Simulation summary

Compound; Space group; System; Method; Remark; Core-level Hf 4f binding-energy shift (relative to Hf on Zr's site at charge 0) [eV]
monoclinic ZrO2; P21/c; Hf on Zr's site next to Mg on Zr's site, charge -2, atom: Hf with 7 O at 2.08 to 2.27 Å, part of the defect; PBEsol ΔSCF on r²SCAN geometries; "such values missed their lab check, which had only other elements; the frozen core may make Hf's shifts 10 to 20% too large"; -0.36